Computed values

crystal	symmetry	theory	remark	result
Cu2SiTe3	Cc	r2SCAN+rVV10 with independent particles and HSE06's gap, where absorption reaches 1 per μm	by direct transitions alone, 0.18 eV above the indirect gap	photon energy at which absorption reaches 1 per μm 1.06 eV
Sc$_{10}$Ge$_3$Sb$_3$(0001) slab	P$\bar{6}$2m	DFT (r2SCAN)	-	surface energy 1.09 J/m2